Computed values

According to hybrid DFT (HSE06), orthorhombic Zr3CuAs [Cmcm] (remark: doubtful: it relaxed to a cell whose proportions differ from the given one's by over 8%) has a volume of 20.5 Å^3/atom.
At the DFT (r2SCAN) level, rhombohedral K2FeRuO6 [R3m] (-1% axial strain in the [0001] direction) shows a volume of 13.5 Å^3/atom.
At the DFT-LDA level, hexagonal Sc4GaC2Bi [P-6m2] shows a volume of 17.1 Å^3/atom.
According to optB88-vdW, cubic TaRhCu4 [F-43m] has a volume of 12.9 Å^3/atom.
At the DFT (r2SCAN) level, orthorhombic ordered MgSb0.5As1.5 [Cmc2_1] (under an applied pressure of 0.5 GPa) shows a volume of 27.3 Å^3/atom.
According to DFT (r2SCAN), orthorhombic Cu2ZnGeSTe3 [Amm2] (under an applied pressure of 1.5 GPa) has a volume of 24.3 Å^3/atom.
At the SevenNet-l3i5 (machine-learned potential) level, tetragonal Li4IrO4 [I4/m] (remark: not the ground state) shows a volume of 10.9 Å^3/atom.
According to DFT (r2SCAN), tetragonal Pb2Cd3SeTe4 [I4mm] has a volume of 30.0 Å^3/atom.